Simulation summary

crystal, space group, case, functional, remark, result
pair of neutral F and S atoms in vacuum, -, "lowest electronic state found, head-on collision, by centre-of-mass energy", scalar-relativistic CCSD(T), not checked against measurements, closest-approach distance at 1000 eV 0.3431 angstrom; closest-approach distance at 3000 eV 0.2103 angstrom
the gas-phase ligand exchange MoOCl4 + AlH3 → MoH(O)Cl3 + AlH2Cl, -, -, transition-state theory with Eckart tunneling on PW6B95-D3(BJ)//ωB97X-D3(BJ) (ωB97X-V for some structures), "not checked against measurements; in ωB97M-V at 300 °C it's limited by collisions, so only an upper bound; overstated, as the saddle lies below the reactants", log10 k_HPL at 100 °C (k in cm³/molecule/s) -9.4; log10 k_HPL at 200 °C (k in cm³/molecule/s) -9.3; log10 k_HPL at 300 °C (k in cm³/molecule/s) -9.3; log10 k_HPL at 400 °C (k in cm³/molecule/s) -9.2
isolated C atom adsorbed on the bare Ta termination of θ-TaN(0001), -, -, r2SCAN+rVV10, not checked against measurements; the program warned about an electronic state; the slab's magnetism may be an artefact, "adatom adsorption energy E_ads (gas-phase atom as zero, negative if bound) -8.000 eV"
"Si(110), with one H on each top Si atom", -, "etch step (*Si)(*SiH)SiH2 + H(g) → (*SiH)SiH3 + *Si• (H• breaking the Si-Si back bond; once the site has reacted with 1 H2), 1.25 nm² cell", HSE06-D3(BJ)//r2SCAN+rVV10, not checked against measurements, product energy minus the sum of the isolated reactant energies -1.37 eV
Mo at the Σ5 (310)[001] symmetric tilt grain boundary in fcc Cu, -, one solute atom per 0.81 nm², RPBE, only its sign in r2SCAN was checked against measurements, "free-surface minus interface segregation energy per solute atom (Rice-Wang, negative = embrittling), with the most stable site on either fracture surface 0.18 eV"
Ga2O3 in the amorphous phase, -, "Ga atom (bonded to 4 O; to 5 O without the defect; 2.85 Å from the defect) at interstitial H (charge -1; as H on metal; nearest metals Ga at 1.6 Å, Ga at 1.9 Å, Ga at 2.8 Å, Ga at 2.9 Å and Ga at 2.9 Å)", HSE06 on r2SCAN geometries, such values missed their lab check; a learned potential made the glass; usually not the lowest form at this charge, ⁷¹Ga NMR quadrupolar coupling parameter C_Q -21.2 MHz
bixbyite In2O3, Ia-3, interstitial Mo, DD-RSH-CAM, this charge state isn't settled, "nearest-neighbour distance dNN of Mo (neighbour: O), charge +6 1.81 angstrom; nearest-neighbour distance dNN of Mo (neighbour: O), charge +5 1.80 angstrom; nearest-neighbour distance dNN of Mo (neighbour: O), charge +4 1.92 angstrom; nearest-neighbour distance dNN of Mo (neighbour: O), charge +3 2.09 angstrom"
(100) surface of Si0.5Ge0.5 in the 2×1 reconstruction with one Cl at each end of every dimer, -, "etch step (*Ge)(*Si)(*SiCl)GeCl + HCl(g) → (*Ge)(*Si)GeCl2 + *SiHCl (HCl breaking the Ge-Si dimer bond), at the Ge that starts bonded to Cl at 2.16, Si at 2.41, Si at 2.47 and Ge at 2.44 Å, whose 2.47 Å bond breaks, 1.22 nm² cell", RPBE//r2SCAN+rVV10, r2SCAN+rVV10 missed its lab check on barriers; a lower path may exist; one random arrangement of the alloy, intrinsic activation barrier (referenced to the adsorbed reactants) 2.29 eV; saddle-point energy relative to the separated-reactant asymptote 2.33 eV; ΔE‡_rev 1.31 eV; overall energy barrier (largest rise from any state to a later one) 2.33 eV
4H-SiC, -, "chromium on the silicon site (Cr_Si), 4H polytype, charge -2, spin 2, on the quasi-cubic site of Si, about C3v symmetry, nucleus: C with 3 Si at 1.83 Å and 1 Cr at 2.05 Å, 2.05 Å from the atom with the most spin", DD-PBE0 on HSE06 geometries, -, ¹³C Fermi contact term a -11.9 MHz; axial component b of the carbon-13 hyperfine tensor (A∥ = a + 2b) -0.24 MHz; ∫(ρ↑ − ρ↓) dV over the atom's Voronoi cell 0.001 electrons
"bare NiSi(010), in the setting Pnma, whose b is the shortest axis", -, "surface Si atom (bonded to 4 Ni and Si, and to F of the adsorbate; 0.2 Å above the adsorbate-free surface's top heavy atom) beside reacted SiF2 (split into FSi (on Ni and Si) and F (on Si)), coverage 0.89 per nm²", r2SCAN ΔSCF on r2SCAN+rVV10 geometries, "its lab check passed, but had no case like this; the thin slab distorts; the surface is metastable, as it has a lower form; other products may be lower", "binding energy of the Si 2p3/2 photoemission line (zero at the Fermi level, calibrated using one measured line) 100.15 eV; binding energy offset of the silicon 2p3/2 photoemission peak from the substrate's own peak 0.59 eV; ΔBE_initial(Si 2p3/2) vs. substrate peak 0.32 eV; final-state contribution to the Si 2p3/2 core-level shift relative to the substrate peak 0.27 eV"
OH-terminated amorphous Al2O3 (7.2 OH nm⁻²), -, "full inhibitor layer of pyridine (bound by pyridine → pyridine*), 1.11 nm² cell, 0.9 molecules per nm²", transition-state theory on HSE06-D3(BJ)//r2SCAN+rVV10, r2SCAN+rVV10 missed its lab check on layers' densities and losses; one more molecule would fit; one patch of a glass that a learned potential made; the slab has a lower form, log10 of the rate coefficient for molecular desorption in s⁻¹ at 150 °C 1.6; log10 of the rate coefficient for molecular desorption in s⁻¹ at 250 °C 4.6; log10 of the rate coefficient for molecular desorption in s⁻¹ at 350 °C 6.6; log10 of the rate coefficient for molecular desorption in s⁻¹ at 450 °C 8.0
Si dangling bond back-bonded to three Si atoms near the Al2O3/Si(001) interface, -, "0.9 Å into the Si from interface 1, the upper (001) face of Si against Al2O3, total charge +1, reaction: Si-H + H in a bond of the channel → bare Si + H2", HSE06, one path at one site in one model; an end point may not be fully relaxed; the path dips below its start; this method missed its lab check, "E_rel of the initial state (ref. neutral DB alone, H2(g) and one hole at the Si VB edge) -0.05 eV"
the reaction Ru(PF3)* → Ru* + PF3* on Ru(0001) precovered with 5.9 P per nm², -, 1.02 nm² cell, optB88-vdW//rev-vdW-DF2, "the same calculation in rev-vdW-DF2 missed its lab check on clean surfaces' barriers; the surface itself rearranges; the barrier may be too low, as DFT didn't follow the whole path", reaction barrier measured from the adsorbed reactant 1.35 eV
the reaction 3 Mo(C6H6)2(g) + 1/2 Si2H6(g) → Mo3Si(s) + 6 C6H6(g) + 3/2 H2(g), -, -, ωB97M(2) with measured sublimation enthalpies and rev-vdW-DF2's formation energy of the solid, the same calculation in ωB97M-V missed its lab check, 298 K reaction enthalpy -5.37 eV
InGaZnO4 in the amorphous phase, -, "O atom (bonded to 1 In and 3 Zn; 3.82 Å from the defect) at an O vacancy (charge +2; the missing O was bonded to 1 In, 1 Ga and 2 Zn; nearest metals Zn at 1.9 Å, Ga at 2.4 Å, Zn at 2.5 Å, In at 2.6 Å and Ga at 3.4 Å)", r²SCAN, such values missed their lab check; a learned potential made the glass; includes a lasting rearrangement of the glass, ¹⁷O C_Q -1.67 MHz; quadrupole asymmetry parameter η 0.39
the reaction Mo(cyclo[CCHCHCHCHCH])(C6H6)* → Mo(C6H6)* + cyclo[CCHCHCHCHCH]* on Mo/N-terminated β-Mo2N(001), -, -, harmonic transition-state theory on RPBE//rev-vdW-DF2, a much lower path may exist, "lg(k_fwd/s⁻¹) at 200 °C -9.0; lg(k_fwd/s⁻¹) at 300 °C -5.2; lg(k_fwd/s⁻¹) at 400 °C -2.5; 300 °C reverse rate constant per site at unit coverages, log10(k/s⁻¹) -4.6"